First-principles data

r2SCAN gives Pd3Al in P4/mbm, tetragonal a lattice parameter along the a axis of 5.364 Å and a cell length c of 4.053 Å.
PBEsol gives TbAl2 (terbium dialuminide) in Fd-3m, cubic a lattice parameter along the a axis of 7.774 Å. Measurements on TbAl2 (Fd-3m) find a = 7.87 Å.
r2SCAN gives Sb(N) (site 5 of 5) in ordered In0.8Ga0.2N in R3m, rhombohedral (1 out of 15) a lattice parameter along the a axis of 3.535 Å, a cell length c of 43.47 Å, an average nearest-neighbor distance at the 4-coordinate dopant site of 2.583 Å and a per-atom volume change ΔV/V_0 of 6.252 %.
r2SCAN predicts that Y(Sr) (9-fold site) in Ruddlesden–Popper Sr4Ti3O10 (12.5% Y substitution) has a lattice parameter along the a axis of 3.908 Å, a cell length c of 27.92 Å and a per-atom volume change ΔV/V_0 of -0.651 %.